Task: estimate the LDA result for PbHg3Te4 (P-43m).
Answer: formation energy -0.08 eV per atom

Task: estimate the OFR2 result for Zr₄CSb₂P (P-3m1, #164).
Answer: density of states within about 0.2 eV of the Fermi level 0.553 states/eV per atom

Task: estimate the HSE result for TiNiAg (I4mm).
Answer: volume 14.5 Å³ per atom

Task: estimate the MACE-MPA-0 (machine-learned potential) result for ScAuS₂ (R3m, #160).
Answer: volume 21.1 Å³ per atom

Task: estimate the GGA-PBEsol result for Zn₄SSe₃ (P3m1, #156) (under 1.5 GPa).
Answer: computed band gap 1.42 eV

Q: What does HSE give for SnZn3Te4 (P-43m) (remark: doubtful)?
A: The computed band gap is 0.24 eV.

Task: estimate the rev-vdW-DF2 result for Hf₂CrIn (P4/mmm, #123) (uniaxially strained by +1.6% along [100]).
Answer: density of states within about 0.2 eV of the Fermi level 0.722 states/eV per atom, mean Fermi velocity 3.134 10⁵ m/s, energy relative to the unstrained cell 1.778 meV/atom and uniaxial stress, positive in tension 1.862 GPa

Q: What does HSE give for AgZnInS₃ (Cm, #8)?
A: The computed smallest direct gap is 1.551 eV.

Q: What does PET-MAD-S 1.6 (machine-learned potential) give for PbMgSSe (R3m, #160)?
A: The shear modulus (Hill average) is 33.02 GPa, the Young's modulus (Hill average) is 83.37 GPa, the elastic constant C11 is 96.26 GPa, the elastic constant C12 is 36.53 GPa, the elastic constant C13 is 39.25 GPa and the elastic constant C33 is 104.4 GPa.

Q: What does r2SCAN+D3(BJ) give for Ag₂CaCl₄ (C2/m, #12)?
A: The formation energy is -1.54 eV per atom.

Q: What does DD-RSH-CAM give for SiSSe (Cmmm, #65)?
A: The computed band gap is 3.67 eV.

Q: What does HSE give for LiZnPSe₄ (I-4, #82)?
A: The computed smallest direct gap is 3.148 eV.